transition-state theory on rev-vdW-DF2//r2SCAN+rVV10 predicts that hexanethiol adsorbed on a-SiO₂ with an OH site density of 4.1 sites/nm² (1.45 nm² supercell, gas pressure 10 Pa) (remark: not checked against measurements; one patch of a glass that a learned potential made; the slab has a lower form) has a log₁₀ of the equilibrium fractional surface coverage of the undissociated molecule at 250 °C, reactions excluded of -5.2.

rev-vdW-DF2 gives the reaction WH2Cp2* + H* → WH2(Cp)* + CpH* on W(110) (remark: this method missed its lab check; the barrier may be far too high, as the path may not begin at the reactant's lowest pose; only an estimate, as no saddle converged) an activation energy relative to the separately adsorbed reactants of 1.62 eV.

HSE06 on r2SCAN geometries predicts that an O atom (bonded to 3 In and 1 Zn; 3.38 Å from the defect) at interstitial H (charge -1; as a hydroxyl; nearest metals Zn at 2.2 Å, In at 2.4 Å, In at 2.6 Å, In at 2.7 Å and Ga at 3.0 Å) in a-In–Ga–Zn–O with cation ratio In:Ga:Zn = 3:1:2 (remark: such values missed their lab check; a learned potential made the glass; metals trap two of the electrons, and in HSE06 such forms are almost never as stable as charge +1) has an oxygen-17 quadrupolar coupling C_Q of -2.23 MHz.

r2SCAN+rVV10 predicts that the reaction O-H* + Ru(EtCp)2 → O-Ru(EtCp)* + EtCpH (Ru(EtCp)2 = bis(ethylcyclopentadienyl)ruthenium) at a full inhibitor layer of bis(dimethylamino)dimethylsilane (bound by SiMe2(NMe2)2 + H* → SiC4H12N* + C2H7N; 2.0 per nm²) on β-Si₃N₄(0001) with 6.0 × 10¹⁴ cm⁻² OH and 6.0 × 10¹⁴ cm⁻² NH (surface cell area 1.50 nm²) (remark: not checked against measurements; from a constrained structure, not a true saddle; the slab has a lower form) has a transition-state energy referenced to the reactants at infinite separation of 3.52 eV, a transition-state energy relative to the adsorbed state of 4.11 eV and a shift of the transition-state energy by the inhibitor, inhibited less uninhibited surface, each at its best site of 2.66 eV.

rev-vdW-DF2 predicts that the reaction Cu(dmap)* + H* → Cu* + Hdmap* on Cu(111) (Hdmap: 1-dimethylamino-2-propanol, dmap: 1-dimethylamino-2-propoxide) (remark: this method missed its lab check; the saddle is only one stage's, and another may be higher; DFT didn't follow the whole path) has an activation energy relative to the separately adsorbed reactants of 0.85 eV.

transition-state theory on optB88-vdW//r2SCAN+rVV10 (no better than guessing on published processes) gives the initial uptake of Hf(NO3)4 with no inhibitor on clean Cu(111) surface versus an a-HfO₂ surface with 6.7 OH groups per nm² (precursor pressure of 10 Pa) (remark: r2SCAN+rVV10 missed its lab check on sticking probabilities; first steps on ideal surfaces, not a film's selectivity; one patch of a glass that a learned potential made; this approach missed its lab check on selectivity; uptake on Cu(111) may be too high; uptake on HfO2 may be too high) a log10 of the Cu(111)/HfO₂ uptake rate ratio at 150 °C of 0.0, a log10 of the Cu(111)/HfO₂ uptake rate ratio at 250 °C of 0.0 and a log10 of the Cu(111)/HfO₂ uptake rate ratio at 350 °C of 0.0.

HSE06 at r2SCAN's lattice gives a complex of nitrogen on the carbon site and oxygen on the carbon site in 4H-SiC (4H polytype, charge +1, C1 symmetry, atom: the defect's N, with 3 Si as neighbours) a largest wavenumber from the one-atom partial Hessian (rest of the lattice frozen) of 711 cm⁻¹.

r2SCAN + defect scattering theory gives an interstitial nitrogen atom in PtAl₂ (space group Fm3̄m, no. 225) (remark: not checked against measurements) a residual resistivity per atomic percent in the dilute limit of 13.6 μΩ cm per at.%.

transition-state theory on HSE06-D3(BJ)//r2SCAN+rVV10 with a CCSD(T) cluster correction gives the reaction Ge2H6(g) → GeH3* + GeH3* (dissociative adsorption) at two bonded surface atoms (bare Si and bare Si) on otherwise H-covered Si(110) (1.25 nm² cell) (remark: r2SCAN+rVV10 missed its lab check on barriers) a log10 of the number of barrier crossings per second per free site from the gas at 1 Torr, 400 °C of 0.7, a log10 of the number of barrier crossings per second per free site from the gas at 1 Torr, 600 °C of 1.0, a log10 of the number of barrier crossings per second per free site from the gas at 1 Torr, 800 °C of 1.2, a log10 of the number of barrier crossings per second per free site from the gas at 1 Torr, 1000 °C of 1.4, a log10 of the rate constant in s⁻¹ from the adsorbed state at 400 °C of 8.5 and a log10 of the rate constant in s⁻¹ from the adsorbed state at 600 °C of 9.5.

r2SCAN+rVV10//rev-vdW-DF2 gives the reaction Ru(CH2CHCHCH2)(PhEt)* → Ru(CH2CHCHCH2)* + PhEt* on Ru(0001) (PhEt: ethylbenzene) (remark: this method puts whole depositions too far uphill) a ΔrE for separately adsorbed species of -1.17 eV.

B2GP-PLYP-D3(BJ)//ωB97X-D3(BJ) predicts that the W(CF₃)Cl₄ + Cl⁻ channel of DEA to gaseous W(CF₃)Cl₅ (remark: not checked against measurements) has a thermochemical threshold Eth(0 K) of -1.14 eV.

scalar-relativistic r2SCAN gives a single gas-phase pair of neutral Mn and Cd atoms (unrestricted formalism, lowest electronic state obtained) a 2M_S at R = 0.8 Å of 3, a 2M_S at R = 0.9 Å of 3, a 2M_S at R = 1 Å of 3, a 2M_S at R = 1.1 Å of 3, a 2M_S at R = 1.2 Å of 3 and a 2M_S at R = 1.3 Å of 5.

r²SCAN predicts that an In atom (bonded to 4 O and 1 H; to 5 O without the defect; 2.16 Å from the defect) at an O vacancy holding two H (charge +2; as one H on metal and a hydroxyl; the missing O was bonded to 4 In; nearest metals In at 2.1 Å, In at 2.2 Å, In at 2.3 Å, In at 2.7 Å and In at 3.6 Å) in a-In–Ga–Zn–O with cation ratio In:Ga:Zn = 4:1:1 (remark: not checked against measurements; a learned potential made the glass; includes a lasting rearrangement of the glass; without the cell's charged background, about 0.2 eV higher per unit of positive charge; with the core hole its sign may differ) has an In 1s binding energy shift in the initial-state approximation, relative to the In mean in the pristine film of 0.36 eV and an initial-state In 1s core-level binding energy shift relative to the same atom in the defect-free structure of 0.30 eV.

HSE06 on r2SCAN geometries predicts that an O atom (bonded to 3 In and 1 Zn; 3.59 Å from the defect) at interstitial H (charge +1; as a hydroxyl; nearest metals Zn at 2.4 Å, Zn at 2.4 Å, Zn at 2.5 Å, Zn at 2.7 Å and Zn at 2.8 Å) in a-In–Ga–Zn–O with cation ratio In:Ga:Zn = 1:1:4 (remark: such values missed their lab check; a learned potential made the glass; the sign means little, as η is near 1) has an oxygen-17 quadrupolar coupling C_Q of 1.30 MHz.

r2SCAN ΔSCF on r2SCAN+rVV10 geometries predicts that a Cl atom (in Cl3Hf; bonded to Hf, and to Al of the surface; Cl-Hf 2.60 Å, Cl-surface Al 2.24 Å) of the adsorbed product of the step HfCl4 → HfCl3* + Cl* on clean α-Al₂O₃(0001) (0.73 nm⁻² coverage) (remark: not checked against measurements; the product may have lower forms) has a Cl 2p3/2 core-level shift (CLS) from the line of Cl bound to Hf in gas-phase HfCl₄ of -1.37 eV, an initial-state term of ΔEB(Cl 2p3/2) relative to Cl attached to Hf in HfCl₄ gas of -0.58 eV and a final-state contribution to the Cl 2p3/2 core-level shift relative to Cl bonded to Hf in gas-phase HfCl₄ of -0.79 eV.

r²SCAN gives an O atom (bonded to 2 In and 2 Zn; 3.46 Å from the defect) at interstitial H (charge -1; as a hydroxyl; nearest metals Ga at 2.5 Å, In at 2.6 Å, Zn at 2.8 Å, Zn at 2.9 Å and In at 3.1 Å) in InGaZnO₄ with an amorphous structure (remark: not checked against measurements; a learned potential made the glass; it may ionize in a larger cell; metals trap two of the electrons, and in HSE06 such forms are almost never as stable as charge +1; without the cell's charged background, about 0.2 eV higher per unit of positive charge; with the core hole its sign may differ) an O 1s binding energy shift in the initial-state approximation, relative to the O mean in the pristine film of -0.41 eV and an initial-state O 1s core-level binding energy shift relative to the same atom in the defect-free structure of 0.05 eV.